Computed values

formula	case	method	E_surf [J m⁻²]
beta-plumbic oxide	(100)-oriented surface, slab thickness = 12.5 Å	r²SCAN	0.95